DFT results

| Compound | Space group | Case | measured | Theory | Remark | Result |
|---|---|---|---|---|---|---|
| MgCd3Te4 | I-42m | - | - | HSE06 | - | computed E_g 1.9 eV |
| RbCdSbBr₃Cl₃ | #1 | - | - | PBEsol | without LO-TO splitting | highest Γ-point phonon frequency 226 cm⁻¹ |
| CsKWO₂F₄ | #8 | - | - | PBEsol | - | computed E_g 2.8 eV |
| MgHg₂Be₃S₆ | #8 | - | - | SevenNet-0 (machine-learned potential) | - | VRH shear modulus G 27.42 GPa; E_Hill 71.86 GPa; Γ-point frequency of the computational cell's topmost phonon branch 564.5 cm⁻¹; Hill-averaged Poisson ratio 0.310; polycrystalline longitudinal sound velocity 4.663 km s⁻¹; transverse wave speed c_T in a polycrystalline solid 2.445 km s⁻¹ |
| PtCuAl₂ | #187 | - | - | r2SCAN+rVV10 | - | density of electronic states g(E) within roughly 0.2 eV on either side of the Fermi level 0.312 states/eV per atom; Drude plasma energy ħω_p averaged over directions 6.339 eV; free-carrier plasma energy in the ab plane 5.490 eV; c-axis unscreened plasma energy 7.763 eV; ρ × λ (directional average) 11.48 10⁻¹⁶ Ω m²; in-plane ρ_0 × λ (⊥ c) 12.41 10⁻¹⁶ Ω m² |
| TiNbGeC | #186 | - | - | PET-MAD-S 1.6 (machine-learned potential) | - | heat of formation -0.8 eV per atom |
| Al₂GaB₂P₅ | #8 | uniaxially strained by +4.5% along [010] | - | HSE06 | - | longest Ga bond length in the first coordination shell 2.351 Å; average transverse strain -0.744 % |
| MoIr5 | Cmmm | - | - | HSE06 | - | volume per atom 14 Å^3/atom |
| Sc₂HfZn₆ | #191 | - | - | MACE-MPA-0 (machine-learned potential) | - | heat of formation -0.3 eV per atom |
| CaMnBr₅Cl | #1 | - | - | LDA | doubtful: it includes the strain energy of another functional's geometry | heat of formation -1.4 eV per atom |
| GaAl₃AsP₃ | #156 | - | - | HSE06 | - | computed E_g 2.0 eV |
| CoSnF₆ | #148 | - | - | HSE06 | - | computed E_g 4.1 eV |
| VPdNi₂Ge₂ | #99 | - | - | PBEsol | - | density of electronic states g(E) within roughly 0.2 eV on either side of the Fermi level 0.938 states/eV per atom |
| Li₂BaSiS₄ | #121 | - | - | HSE06 | - | computed E_g^dir 3.726 eV |
| Cd₂Zn₂STe₃ | #25 | - | - | PBEsol | doubtful | mean clamped-ion dielectric constant 8.663; average κ_L at 300 K 4.465 W m⁻¹ K⁻¹; Tr(κ_L)/3 at 300 K with zero isotopic mass variance 4.547 W m⁻¹ K⁻¹; directionally averaged long-wavelength refractive index 2.943 |
| Mn₃ZnC | #221 | - | ordered moment 1.6 μB (cubic, for Mn, ferromagnetic cubic phase, between 233 K and 380 K) | LDA | - | density of electronic states g(E) within roughly 0.4 eV on either side of the Fermi level 1.147 states/eV per atom; spin polarization P close to the Fermi level -3.53 %; max. atomic spin moment m_s 1.356 μ_B |
| Ga₄BSb₅ | #160 | - | - | PBEsol | - | lowest zone-centre optic mode frequency (negative when imaginary) 33.68 cm⁻¹ |
| Cd₃ZnSeTe₃ | #160 | biaxial ε_∥ = -1.5%, (101̄0) plane | - | HSE06 | - | lowest zone-centre optic mode frequency (negative when imaginary) 24.68 cm⁻¹ |
| PoTe₃Se₈ | #5 | - | - | r2SCAN | - | average electron effective mass 0.14 m_e |
| B₄PAs₂Sb | #160 | biaxial ε_∥ = +0.5%, (112̄0) plane | - | HSE06 | without LO-TO splitting | highest Γ-point phonon frequency 791 cm⁻¹ |
| NbMo₂Al₉ | #69 | - | - | HISS | - | density of electronic states g(E) within roughly 0.4 eV on either side of the Fermi level 0.332 states/eV per atom |
| CdSe | #152 | - | CdSe (P63mc): band gap 1.8 eV (0 K) | LDA | - | computed E_g 0.3 eV |
| TaNO | I41md | -4.5% biaxial strain in the (001) plane | unstrained TaNO (P21/c): band gap 2.4 eV | PBEsol | - | computed E_g 2.0 eV |
| D019 MoIr₃ | - | biaxial ε_∥ = +2.4%, (112̄0) plane | - | PBEsol | - | computed E_g 0.0 eV |